First-principles data

| Crystal | Space group | Functional | Colour CIELAB (L*) | Colour CIELAB (a*) | Colour CIELAB (b*) | Colour CIELAB (C*) |
|---|---|---|---|---|---|---|
| InBi | Immm, no. 71 | r2SCAN+rVV10 | 92 | -1 | -2 | 2 |
| PrAgAs2 | Pnma | r2SCAN meta-GGA | 73 | 1 | -2 | 2 |
| PdSnAs | P2₁/c, no. 14 | r2SCAN meta-GGA | 80 | 0.00 | 0.00 | 0.00 |
| Cu3SiSeS3 | Cm | r2SCAN meta-GGA | 46 | 0.00 | -12 | 12 |
| Y₂MgPt₄Ga₃ | P4̄m2, no. 115 | r2SCAN meta-GGA | 77 | 3 | 15 | 15 |
| La₂Ru₂Zn₃ | C2/m, no. 12 | r2SCAN meta-GGA | 77 | 1 | 0.00 | 1 |
| Ta3SnB2 | P63/mmc | r2SCAN meta-GGA | 76 | 0.00 | 3 | 3 |
| Ba₂SrPt₄Sn₃ | P4̄m2, no. 115 | r2SCAN meta-GGA | 73 | 12 | 9 | 15 |
| Cs₂BaOs₃O₁₂ | R3̄m, no. 166 | r2SCAN meta-GGA | 52 | 1 | -20 | 20 |
| RhIrPt | P4/nmm, no. 129 | r2SCAN meta-GGA | 91 | 0.00 | 3 | 3 |
| LaRhC₂ | Cc, no. 9 | r2SCAN meta-GGA | 72 | 4 | -1 | 4 |
| ordered SrPd₂Sn₁.₅Ge₀.₅ | P4̄m2, no. 115 | r2SCAN meta-GGA | 85 | -2 | 19 | 19 |
| BaCoRuAs₂ | I4̄m2, no. 119 | r2SCAN meta-GGA | 71 | 2 | 6 | 7 |
| Zr₂Ni₂Zn₃ | C2/m, no. 12 | r2SCAN meta-GGA | 76 | 3 | 0.00 | 3 |
| HfPdPtGa | F4̄3m, no. 216 | r2SCAN meta-GGA | 69 | 3 | 0.00 | 3 |
| Pd₇SnGe₂ | I4/mmm, no. 139 | r2SCAN meta-GGA | 81 | -2 | 5 | 6 |
| Sr3Zn4 | Cmcm | r2SCAN meta-GGA | 81 | 4 | 0.00 | 4 |
| MgTaZn2 | P4/mmm | r2SCAN meta-GGA | 76 | 2 | -6 | 6 |
| PdRh₂Te₄ | C2/m, no. 12 | r2SCAN meta-GGA | 79 | 3 | 8 | 8 |
| Mg₈PtGe₂ | C2/m, no. 12 | r2SCAN meta-GGA | 83 | -1 | -4 | 4 |
| ordered ZrNiCuIn₀.₅Al₀.₅ | P4̄m2, no. 115 | r2SCAN meta-GGA | 70 | 5 | -3 | 6 |
| RhPtZnGa | Pmmm, no. 47 | r2SCAN meta-GGA | 78 | 0.00 | 7 | 7 |
| CrMnRhZn | F4̄3m, no. 216 | r2SCAN meta-GGA | 76 | 1 | 8 | 8 |
| CaAu4Zn9 | I4/mcm | r2SCAN meta-GGA | 85 | -2 | 2 | 3 |
| Mg₄Sn₅ | I4/mmm, no. 139 | r2SCAN meta-GGA | 94 | 1 | 2 | 2 |
| CaNi₄SbP₂ | P4/mmm, no. 123 | r2SCAN meta-GGA | 72 | -1 | 7 | 7 |
| La3HfBi5 | P63/mcm | r2SCAN+rVV10 | 77 | -1 | 1 | 1 |
| RhAl₈ | I4/mmm, no. 139 | r2SCAN meta-GGA | 89 | 2 | 1 | 2 |
| MoNi₂Si₃ | Pmc2₁, no. 26 | r2SCAN meta-GGA | 74 | 0.00 | 3 | 3 |
| In₆Ga₈Sn | R3̄, no. 148 | r2SCAN meta-GGA | 92 | -1 | 4 | 4 |
| TaNbSi2Sb2 | P4mm | r2SCAN meta-GGA | 75 | 0.00 | -6 | 6 |
| Ta₂BeP | P2₁/m, no. 11 | r2SCAN meta-GGA | 78 | -1 | 2 | 2 |